DFT results

F-43m GaSb containing 5.5×10²⁰ cm⁻³ of Ge_Ga defects (3.12% of Ga sites), periodic array of neutral dopants, at the undoped r2SCAN+rVV10 lattice by DFT-r2SCAN (remark: not checked against measurements; rough, as the carriers share unlike valleys) -> calculated lattice-strain contribution to the doping-induced band gap change -0.034 eV
Fd-3m diamond doped to a level of 5.5×10²¹/cm³ by replacing 3.12% of its C with N, periodic array of neutral dopants, at the undoped r2SCAN lattice, site symmetry 3m by DFT-r2SCAN (remark: not checked against measurements) -> calculated lattice-strain contribution to the doping-induced band gap change -0.020 eV